{"compound": "glassy SiO₂-GeO₂-P₂O₅ (31.8 mol% GeO₂ and 2.6 mol% P₂O₅, balance SiO₂)", "method": "r2SCAN+rVV10", "remark": "a learned potential made the glass; the cells have voids", "harmonic vibrational heat capacity per unit mass at 100 K [J/(g K)]": 0.243, "harmonic vibrational heat capacity per unit mass at 150 K [J/(g K)]": 0.369, "harmonic vibrational heat capacity per unit mass at 200 K [J/(g K)]": 0.473, "harmonic vibrational heat capacity per unit mass at 250 K [J/(g K)]": 0.559, "harmonic vibrational heat capacity per unit mass at 300 K [J/(g K)]": 0.631, "harmonic vibrational heat capacity per unit mass at 400 K [J/(g K)]": 0.739}
{"compound": "glassy Te₆₈Sb₂₃Sn₉", "method": "r2SCAN+rVV10", "remark": "a learned potential made the glass", "harmonic vibrational heat capacity per unit mass at 100 K [J/(g K)]": 0.170, "harmonic vibrational heat capacity per unit mass at 150 K [J/(g K)]": 0.185, "harmonic vibrational heat capacity per unit mass at 200 K [J/(g K)]": 0.191, "harmonic vibrational heat capacity per unit mass at 250 K [J/(g K)]": 0.193, "harmonic vibrational heat capacity per unit mass at 300 K [J/(g K)]": 0.195, "harmonic vibrational heat capacity per unit mass at 400 K [J/(g K)]": 0.197}
{"compound": "glassy SiO₂-TiO₂-GeO₂ (32 mol% TiO₂ and 26 mol% GeO₂, balance SiO₂)", "method": "r2SCAN+rVV10", "remark": "a learned potential made the glass", "harmonic vibrational heat capacity per unit mass at 500 K [J/(g K)]": 0.794, "harmonic vibrational heat capacity per unit mass at 600 K [J/(g K)]": 0.836}
{"compound": "glassy La₂O₃-doped Nb₂O₅ (7 mol% La₂O₃)", "method": "r2SCAN+rVV10", "remark": "a learned potential made the glass", "harmonic vibrational heat capacity per unit mass at 100 K [J/(g K)]": 0.200, "harmonic vibrational heat capacity per unit mass at 150 K [J/(g K)]": 0.299, "harmonic vibrational heat capacity per unit mass at 200 K [J/(g K)]": 0.374, "harmonic vibrational heat capacity per unit mass at 250 K [J/(g K)]": 0.431, "harmonic vibrational heat capacity per unit mass at 300 K [J/(g K)]": 0.473, "harmonic vibrational heat capacity per unit mass at 400 K [J/(g K)]": 0.528}
{"compound": "glassy Se₄₄Ga₂₈Ge₂₈", "method": "r2SCAN+rVV10", "remark": "a learned potential made the glass", "harmonic vibrational heat capacity per unit mass at 500 K [J/(g K)]": 0.328, "harmonic vibrational heat capacity per unit mass at 600 K [J/(g K)]": 0.330}
{"compound": "melt-quenched amorphous Ni₈₁P₁₉", "method": "r²SCAN", "remark": "a learned potential made the glass", "harmonic vibrational heat capacity per unit mass at 100 K [J/(g K)]": 0.241, "harmonic vibrational heat capacity per unit mass at 150 K [J/(g K)]": 0.329, "harmonic vibrational heat capacity per unit mass at 200 K [J/(g K)]": 0.377, "harmonic vibrational heat capacity per unit mass at 250 K [J/(g K)]": 0.405, "harmonic vibrational heat capacity per unit mass at 300 K [J/(g K)]": 0.422, "harmonic vibrational heat capacity per unit mass at 400 K [J/(g K)]": 0.441}
{"compound": "melt-quenched amorphous Co₈₆Zr₈B₆", "method": "r²SCAN", "remark": "a learned potential made the glass", "harmonic vibrational heat capacity per unit mass at 500 K [J/(g K)]": 0.410, "harmonic vibrational heat capacity per unit mass at 600 K [J/(g K)]": 0.415}
{"compound": "amorphous Al59Ti29Zr12 oxide", "method": "r2SCAN+rVV10", "remark": "a learned potential made the glass", "harmonic vibrational heat capacity per unit mass at 500 K [J/(g K)]": 0.846, "harmonic vibrational heat capacity per unit mass at 600 K [J/(g K)]": 0.885}
{"compound": "amorphous Si35Ge29Se36", "method": "r2SCAN+rVV10", "remark": "a learned potential made the glass", "harmonic vibrational heat capacity per unit mass at 100 K [J/(g K)]": 0.228, "harmonic vibrational heat capacity per unit mass at 150 K [J/(g K)]": 0.293, "harmonic vibrational heat capacity per unit mass at 200 K [J/(g K)]": 0.334, "harmonic vibrational heat capacity per unit mass at 250 K [J/(g K)]": 0.359, "harmonic vibrational heat capacity per unit mass at 300 K [J/(g K)]": 0.375, "harmonic vibrational heat capacity per unit mass at 400 K [J/(g K)]": 0.393}
{"compound": "glassy Se", "method": "r2SCAN+rVV10", "remark": "a learned potential made the glass", "harmonic vibrational heat capacity per unit mass at 100 K [J/(g K)]": 0.231, "harmonic vibrational heat capacity per unit mass at 150 K [J/(g K)]": 0.269, "harmonic vibrational heat capacity per unit mass at 200 K [J/(g K)]": 0.287, "harmonic vibrational heat capacity per unit mass at 250 K [J/(g K)]": 0.296, "harmonic vibrational heat capacity per unit mass at 300 K [J/(g K)]": 0.302, "harmonic vibrational heat capacity per unit mass at 400 K [J/(g K)]": 0.308}
{"compound": "glassy Te₅₁Ga₁₉Se₁₉Si₁₁", "method": "r2SCAN+rVV10", "remark": "a learned potential made the glass", "harmonic vibrational heat capacity per unit mass at 100 K [J/(g K)]": 0.185, "harmonic vibrational heat capacity per unit mass at 150 K [J/(g K)]": 0.215, "harmonic vibrational heat capacity per unit mass at 200 K [J/(g K)]": 0.231, "harmonic vibrational heat capacity per unit mass at 250 K [J/(g K)]": 0.239, "harmonic vibrational heat capacity per unit mass at 300 K [J/(g K)]": 0.245, "harmonic vibrational heat capacity per unit mass at 400 K [J/(g K)]": 0.251}
{"compound": "amorphous In2O3", "method": "r2SCAN+rVV10", "remark": "a learned potential made the glass", "harmonic vibrational heat capacity per unit mass at 500 K [J/(g K)]": 0.411, "harmonic vibrational heat capacity per unit mass at 600 K [J/(g K)]": 0.422}
{"compound": "melt-quenched amorphous Zr₅₉B₂₅Ti₁₆", "method": "r²SCAN", "remark": "a learned potential made the glass", "harmonic vibrational heat capacity per unit mass at 100 K [J/(g K)]": 0.206, "harmonic vibrational heat capacity per unit mass at 150 K [J/(g K)]": 0.266, "harmonic vibrational heat capacity per unit mass at 200 K [J/(g K)]": 0.302, "harmonic vibrational heat capacity per unit mass at 250 K [J/(g K)]": 0.325, "harmonic vibrational heat capacity per unit mass at 300 K [J/(g K)]": 0.340, "harmonic vibrational heat capacity per unit mass at 400 K [J/(g K)]": 0.358}
{"compound": "glassy In₀.₆Zn₀.₂₇Ga₀.₁₃O₁.₃₆₅", "method": "r2SCAN+rVV10", "remark": "a learned potential made the glass", "harmonic vibrational heat capacity per unit mass at 500 K [J/(g K)]": 0.458, "harmonic vibrational heat capacity per unit mass at 600 K [J/(g K)]": 0.470}
{"compound": "glassy SiO₁.₁₇N₀.₅₅", "method": "r2SCAN+rVV10", "remark": "a learned potential made the glass", "harmonic vibrational heat capacity per unit mass at 500 K [J/(g K)]": 0.965, "harmonic vibrational heat capacity per unit mass at 600 K [J/(g K)]": 1.03}
{"compound": "glassy Si₀.₇₉Ca₀.₂₁O₁.₀₅N₀.₄₉", "method": "r2SCAN+rVV10", "remark": "a learned potential made the glass", "harmonic vibrational heat capacity per unit mass at 100 K [J/(g K)]": 0.243, "harmonic vibrational heat capacity per unit mass at 150 K [J/(g K)]": 0.393, "harmonic vibrational heat capacity per unit mass at 200 K [J/(g K)]": 0.520, "harmonic vibrational heat capacity per unit mass at 250 K [J/(g K)]": 0.626, "harmonic vibrational heat capacity per unit mass at 300 K [J/(g K)]": 0.714, "harmonic vibrational heat capacity per unit mass at 400 K [J/(g K)]": 0.845}
{"compound": "glassy SiO₂-CaO-P₂O₅-B₂O₃ (32 mol% CaO, 6.1 mol% P₂O₅ and 4.4 mol% B₂O₃, balance SiO₂)", "method": "r2SCAN+rVV10", "remark": "a learned potential made the glass", "harmonic vibrational heat capacity per unit mass at 500 K [J/(g K)]": 0.940, "harmonic vibrational heat capacity per unit mass at 600 K [J/(g K)]": 0.995}
{"compound": "melt-quenched amorphous Fe₈₂.₆B₁₃.₃Si₃.₁Cu₁", "method": "r²SCAN", "remark": "a learned potential made the glass", "harmonic vibrational heat capacity per unit mass at 500 K [J/(g K)]": 0.482, "harmonic vibrational heat capacity per unit mass at 600 K [J/(g K)]": 0.490}
{"compound": "glassy Te₆₄Se₁₉As₁₇", "method": "r2SCAN+rVV10", "remark": "a learned potential made the glass", "harmonic vibrational heat capacity per unit mass at 100 K [J/(g K)]": 0.184, "harmonic vibrational heat capacity per unit mass at 150 K [J/(g K)]": 0.205, "harmonic vibrational heat capacity per unit mass at 200 K [J/(g K)]": 0.214, "harmonic vibrational heat capacity per unit mass at 250 K [J/(g K)]": 0.219, "harmonic vibrational heat capacity per unit mass at 300 K [J/(g K)]": 0.222, "harmonic vibrational heat capacity per unit mass at 400 K [J/(g K)]": 0.224}
{"compound": "amorphous Ge6Se60Te34", "method": "r2SCAN+rVV10", "remark": "a learned potential made the glass", "harmonic vibrational heat capacity per unit mass at 100 K [J/(g K)]": 0.201, "harmonic vibrational heat capacity per unit mass at 150 K [J/(g K)]": 0.229, "harmonic vibrational heat capacity per unit mass at 200 K [J/(g K)]": 0.242, "harmonic vibrational heat capacity per unit mass at 250 K [J/(g K)]": 0.249, "harmonic vibrational heat capacity per unit mass at 300 K [J/(g K)]": 0.253, "harmonic vibrational heat capacity per unit mass at 400 K [J/(g K)]": 0.257}
{"compound": "melt-quenched amorphous Si0.53Al0.47O1.177N0.392", "method": "r2SCAN+rVV10", "remark": "a learned potential made the glass", "harmonic vibrational heat capacity per unit mass at 100 K [J/(g K)]": 0.222, "harmonic vibrational heat capacity per unit mass at 150 K [J/(g K)]": 0.383, "harmonic vibrational heat capacity per unit mass at 200 K [J/(g K)]": 0.526, "harmonic vibrational heat capacity per unit mass at 250 K [J/(g K)]": 0.646, "harmonic vibrational heat capacity per unit mass at 300 K [J/(g K)]": 0.745, "harmonic vibrational heat capacity per unit mass at 400 K [J/(g K)]": 0.891}
{"compound": "glassy HfO₂-MgO (43 mol% MgO, balance HfO₂)", "method": "r2SCAN+rVV10", "remark": "a learned potential made the glass", "harmonic vibrational heat capacity per unit mass at 500 K [J/(g K)]": 0.417, "harmonic vibrational heat capacity per unit mass at 600 K [J/(g K)]": 0.431}
{"compound": "glassy B₀.₆₆Zr₀.₁₆Al₀.₁₃Si₀.₀₅O₀.₈₄N₀.₅₁", "method": "r2SCAN+rVV10", "remark": "a learned potential made the glass", "harmonic vibrational heat capacity per unit mass at 100 K [J/(g K)]": 0.229, "harmonic vibrational heat capacity per unit mass at 150 K [J/(g K)]": 0.364, "harmonic vibrational heat capacity per unit mass at 200 K [J/(g K)]": 0.485, "harmonic vibrational heat capacity per unit mass at 250 K [J/(g K)]": 0.590, "harmonic vibrational heat capacity per unit mass at 300 K [J/(g K)]": 0.680, "harmonic vibrational heat capacity per unit mass at 400 K [J/(g K)]": 0.823}
{"compound": "glassy Al₀.₄Si₀.₃Y₀.₃O₁.₃₇N₀.₁₉", "method": "r2SCAN+rVV10", "remark": "a learned potential made the glass", "harmonic vibrational heat capacity per unit mass at 100 K [J/(g K)]": 0.215, "harmonic vibrational heat capacity per unit mass at 150 K [J/(g K)]": 0.343, "harmonic vibrational heat capacity per unit mass at 200 K [J/(g K)]": 0.449, "harmonic vibrational heat capacity per unit mass at 250 K [J/(g K)]": 0.535, "harmonic vibrational heat capacity per unit mass at 300 K [J/(g K)]": 0.603, "harmonic vibrational heat capacity per unit mass at 400 K [J/(g K)]": 0.699}